DFT results

Calculations on CaPd2SiAs (Fmm2) with PBEsol yield a volume of 18 Å³/atom.

Calculations on PbCdLa2O4Br2 (#38) with HSE06 yield a computed band gap of 3.4 eV.

Calculations on LaSrPSe (#160) (-0.8% biaxial strain parallel to (0001)) with PBEsol (remark: doubtful) yield a static permittivity of 20.

Calculations on In3BAs3Sb (#25) with HSE06 yield a volume of 25 Å³/atom.

With PBEsol, we obtain for MoWHfTa (#99) a lowest optical phonon at the zone centre (negative if imaginary) of 100.2 cm⁻¹, a resistivity from phonons at 300 K (in the basal plane) of 13.10 μΩ cm, a resistivity from phonons at 300 K (along c) of 14.24 μΩ cm, an electron-phonon coupling constant λ of 0.719 and an electrons' mean free path at 300 K of 4.702 nm.

With r2SCAN+D3(BJ), we obtain for PtSSe (#156) a volume of 20 Å³/atom.

With r2SCAN, we obtain for Ga3BN2P2 (#115) a volume of 13 Å³/atom.

With LDA, we obtain for ordered Hf0.75Ti0.25C (#65) a volume of 11 Å³/atom.

Calculations on Ba2SrNAs (P4/mmm) with HSE06 yield an energy of formation of -0.8 eV/atom.

With r2SCAN, we obtain for PdRh2Al3 (P-3m1) an energy of formation of -1.0 eV/atom.

Calculations on NaH2N (#59) with PBEsol+D3(BJ) (remark: doubtful: it includes the strain energy of another functional's geometry) yield an energy of formation of -0.5 eV/atom. In the lab, NaH2N (Fddd) shows a formation enthalpy of -118.8 kJ/mol (298 K).

Calculations on SnCaSr2Te2Se2 (#10) (shear strain of +2.4% between the [001] and [010] directions) with r2SCAN yield a lowest optical phonon at the zone centre (negative if imaginary) of -44.49 cm⁻¹, a mean electronic relative permittivity of 6.886 and a long-wavelength refractive index (mean over directions) of 2.624.